[PBEsol+DMFT] SrNiBr6 (R-3, #148): largest lasting moment of a d shell in the paramagnet = 0.009 μB, largest instantaneous moment of a d shell = 1.111 μB
[PBEsol+DMFT] Ta4RhFe3 (P4/mmm, #123), +1.5% shear, axes [100] and [001]: largest lasting moment of a d shell in the paramagnet = 1.038 μB, largest instantaneous moment of a d shell = 1.924 μB, mass enhancement of the quasiparticles = 2.283
[PBEsol+DMFT] C18H16Cl2N4Pd (P-1, #2): largest lasting moment of a d shell in the paramagnet = 0.000 μB, largest instantaneous moment of a d shell = 0.822 μB
[PBEsol+DMFT] Ni3Ag2Cu2 (C2/m, #12): largest lasting moment of a d shell in the paramagnet = 0.324 μB, largest instantaneous moment of a d shell = 0.995 μB, mass enhancement of the quasiparticles = 2.186
[PBEsol+DMFT] Zr2NbSi2 (P4/mbm, #127), -3.6% uniaxial deformation along [110]: largest lasting moment of a d shell in the paramagnet = 0.102 μB, largest instantaneous moment of a d shell = 1.742 μB, mass enhancement of the quasiparticles = 1.053
[PBEsol+DMFT] Cr2Co3Ir3 (Fmmm), +1.5% uniaxial strain along [100]: largest lasting moment of a d shell in the paramagnet = 0.908 μB, largest instantaneous moment of a d shell = 2.235 μB, mass enhancement of the quasiparticles = 1.705
[PBEsol+DMFT] MoCo5 (Cmmm, #65): largest lasting moment of a d shell in the paramagnet = 0.537 μB, largest instantaneous moment of a d shell = 1.778 μB, mass enhancement of the quasiparticles = 1.801
[PBEsol+DMFT] Ti2VPtN (P4/mmm, #123), -1.5% biaxial strain parallel to (110): largest lasting moment of a d shell in the paramagnet = 0.612 μB, largest instantaneous moment of a d shell = 1.935 μB, mass enhancement of the quasiparticles = 1.523
[PBEsol+DMFT] Ti2AlN MAX phase: largest lasting moment of a d shell in the paramagnet = 0.089 μB, largest instantaneous moment of a d shell = 1.554 μB, mass enhancement of the quasiparticles = 1.165
[PBEsol+DMFT] Mg2NiO4 (Cmmm, #65), lattice fixed to that of Mg2PdO4: largest lasting moment of a d shell in the paramagnet = 0.052 μB, largest instantaneous moment of a d shell = 1.188 μB
[PBEsol+DMFT] Co4Pd3Pt2 (C2/m), on the lattice of Co4Pd3Ni2: largest lasting moment of a d shell in the paramagnet = 1.185 μB, largest instantaneous moment of a d shell = 1.741 μB, mass enhancement of the quasiparticles = 2.452
[PBEsol+DMFT] Ba2PtPdPb4 (Amm2, #38): largest lasting moment of a d shell in the paramagnet = 0.010 μB, largest instantaneous moment of a d shell = 0.634 μB, mass enhancement of the quasiparticles = 1.002